SevenNet-0 (machine-learned potential) predicts that MnNd2O4 in I4/mmm (remark: doubtful: it relaxed to a cell whose proportions differ from the given one's by over 8%) has an elastic modulus C44 of 26.26 GPa, a polycrystalline Poisson's ratio ν (Hill average) of 0.326, a v_L (polycrystal) of 5.269 km s⁻¹, a transverse elastic wave velocity in the polycrystal of 2.675 km s⁻¹ and an elastic-constant Debye temperature T_D of 366.4 K.
PET-OMAD-S (machine-learned potential) gives ZnSiN2 in P3m1 (uniaxially strained by +1.6% along [1-100]) a cell volume per atom of 10.5 Å³ per atom.
DFT (PBE) predicts that Nb3TaP4 in Pm (uniaxially strained by +0.5% along [001]) has a lattice parameter along the a axis of 6.377 Å, a cell parameter along the b axis of 3.329 Å, a unit cell dimension c of 6.621 Å, a mass per unit volume of 7.022 g/cc, a mean distance to the closest neighbouring atom of 2.453 Å and a shortest Ta–X distance (X in the first shell) of 2.402 Å.
DFT (PBEsol) predicts that Al2GaInO6 in R3 (uniaxially strained by +2.4% along [0001]) has an energy relative to the unstrained structure of 4.579 meV atom⁻¹ and a uniaxial stress σ (positive in tension) of 6.638 GPa.
DFT (r2SCAN) gives epsilon-FeSi in P213 (+2.4% uniaxial strain along [001]) a lowest zone-center optical phonon frequency (negative if imaginary) of 222.9 cm⁻¹.
DFT (PBEsol) predicts that Al2LaKGe2 in Pmm2 has a cell volume per atom of 24.6 Å³ per atom.
DFT (PBE) gives Al2Sc2Y3N7 in R3m a formation energy from the elements of -1.47 eV/atom.
DFT (PBE) predicts that LiPSe2 in Cc (in the unit cell of LiAsSe2) (remark: doubtful) has a relative permittivity ε_r (electronic contribution, averaged over directions) of 8.442 and a n_avg (long-wavelength limit, mean over directions) of 2.906.
PBE+D3(BJ) predicts that ZrPtS4 in P2/m has a cell volume per atom of 19.7 Å³ per atom.
DFT (LDA) gives HfZrSe4 in P4/nbm a cell volume per atom of 22.9 Å³ per atom.
DFT (PBE) predicts that Al2Ga2AsP3 in Fmm2 (uniaxially strained by +2% along [010]) has a longest Ga bond length in the first coordination shell of 2.468 Å and a mean lateral strain ε_lat of -0.465 %.
DFT (LDA) gives NbTi4CrN6 in P-3m1 a theoretical bandgap energy of 0.00 eV.
DFT (PBEsol) predicts that TaHf2CN2 in Pm has a formation energy from the elements of -1.50 eV/atom.
DFT (PBE) predicts that Zn2CuO3 in P63mc has a formation energy from the elements of -1.07 eV/atom.
PET-OMAD-S (machine-learned potential) predicts that SnGeSi8 in R3m (+0.75% equibiaxial strain in (0001)) has an energy relative to the unstrained structure of 1.262 meV atom⁻¹ and a mean in-plane stress (negative in compression) of 1.232 GPa.
DFT (LDA) gives WMo3S8 in Imm2 (uniaxially strained by +1.5% along [100]) a cell volume per atom of 17.0 Å³ per atom.